DFT results

| Crystal | Space group | Method | Result |
|---|---|---|---|
| CoPdNi6Ge4Si4 | Cm | PBE | average distance between Pd and its 10 nearest neighbours 2.619 Å; average distance between Co and its 10 nearest neighbours 2.551 Å |
| PdPt3Ge2Si2 | Pm | PBEsol | average distance between Pd and its 10 nearest neighbours 2.701 Å; average distance between Pt and its 10 nearest neighbours 2.702 Å |
| ordered PdGe$_{0.5}$Si$_{0.5}$ | Cm | LDA | average distance between Pd and its 10 nearest neighbours 2.665 Å |